Simulation summary

PET-MAD-S 1.6 (machine-learned potential) gives Al4Sb3As in R-3m a wavenumber of the lowest-lying optical phonon at the Brillouin zone centre (negative if imaginary) of 53.90 cm-1.
r²SCAN gives Ba2IrO4 in I4/mmm (+1% biaxial strain in the (110) plane, other dimensions held) a density of electronic states g(E) within roughly 0.2 eV on either side of the Fermi level of 0.520 states/eV per atom, an energy difference ΔE with respect to the unstrained lattice of 2.618 meV atom⁻¹ and an average in-plane stress (tensile positive) of 2.624 GPa.